DFT results

Al2Mo3O12 [R-3] | r2SCAN | ΔHf: -2.46 eV per atom